Simulation summary

At the LAK on r2SCAN geometries level, a Ga atom (bonded to 5 O; 2.17 Å from the defect) at an O vacancy (charge 0; the missing O was bonded to 2 In and 1 Ga; nearest metals In at 1.7 Å, In at 1.8 Å, Ga at 2.2 Å, Ga at 2.9 Å and In at 3.4 Å) in amorphous InGaZnO₄ with a low mass density of 5.24 g cm⁻³ (remark: such values missed their lab check; a learned potential made the glass) shows a C_Q(⁷¹Ga) of 11.0 MHz.
According to HSE06-D3//r2SCAN+rVV10, W(CO)6 adsorbed on α-cristobalite SiO2(101) with 4.9 single silanols per nm² (coverage 0.61 per nm², intact) (remark: the same calculation in r2SCAN+rVV10 missed its lab check) has an E_slab+ads − E_slab − E_ads,free of -0.63 eV.